ωB97X-D3(BJ) predicts that gaseous ZnEt2⁺ (doublet, cation of: diethylzinc (DEZ)) has a distance between the central Zn atom and a coordinating C atom of 2.063 Å and an angle subtended at Zn by two C atoms of 179 °.
harmonic transition-state theory on rev-vdW-DF2 gives the reaction SiClI2* → SiClI* + I* on Si-terminated ZrSi2(021) (axes c < a < b) (remark: this method missed its lab check on barriers) a 200 °C forward rate constant, log10(k/s⁻¹) of 10.0, a 300 °C forward rate constant, log10(k/s⁻¹) of 10.5, a 400 °C forward rate constant, log10(k/s⁻¹) of 10.8 and a log10 of the reverse reaction rate per site in s⁻¹ at unit coverages and 300 °C of 2.2.